{"compound": "Pa2SI8", "space_group": "C2/m", "method": "r2SCAN+rVV10", "occupied I 5p band center relative to the valence band maximum [eV]": -1.53}
{"compound": "lanthanum silver tin selenide (LaAgSn2Se4)", "space_group": "P2/m", "method": "r2SCAN+rVV10", "occupied Sn 5s band center relative to the valence band maximum [eV]": -6.01, "number of 5p electrons per tin atom in filled states": 1.6, "number of 4p electrons per selenium atom in filled states": 4.6, "occupied Se 4p band center relative to the valence band maximum [eV]": -3.15}